DFT results

Formula  Symmetry  Case  Functional  Remark  Result
tetragonal V₂O₂S  I4₁md, no. 109  -  PBEsol  -  density 3.912 g/cm³; mean distance to the nearest neighbour 1.948 Å; lattice constant a 5.619 Å; lattice constant c 8.924 Å; mean distance from the S site to its 2 nearest neighbours 2.239 Å
trigonal InBSbAs  P3m1, no. 156  -  PBE+D3(BJ)  -  calculated band gap 0.00 eV
rhombohedral ordered GaP₀.₈As₀.₂  R3m, no. 160  -  PBEsol  -  volume 20.6 Å³/atom
SbBN2  P3m1  on the lattice of AlBN2  PBEsol  -  calculated band gap 0.00 eV
NaLiCu2Te2  P-3m1  -  PBE  -  volume 21.5 Å³/atom
RuCuBC  Amm2  -  PET-OMat-S (machine-learned potential)  -  formation energy 0.45 eV/atom
trigonal ordered Mg₀.₅Zn₀.₅Se  P3m1, no. 156  +1.6% biaxial strain parallel to (0001)  PET-MAD-S 1.6 (machine-learned potential)  without LO-TO splitting  highest zone-center phonon 286 cm-1
trigonal LaInTe₃ (lanthanum indium telluride)  P3m1, no. 156  -  PBE+D3(BJ)  doubtful  hole mass (harmonic mean over directions) 0.512 m_e
α-quartz SiO2  P3221  -0.5% biaxial strain in the (0001) plane  PET-OMat-S (machine-learned potential)  -  energy relative to the unstrained cell 0.193 meV/atom; mean in-plane stress, positive in tension -0.474 GPa
InS (indium sulfide)  -  two-dimensional structure, uniaxial strain of -1.2% parallel to the shortest primitive vector  r2SCAN  doubtful  hole mass (harmonic mean over directions) 3.382 m_e
orthorhombic ordered Ge₀.₂₅Si₀.₇₅O₂  Cmmm, no. 65  under biaxial strain of +3% in the (001) plane, other dimensions fixed  HSE06@PBE  -  calculated band gap 5.28 eV
PtCuAl4  I422  -  LDA  -  volume 15.0 Å³/atom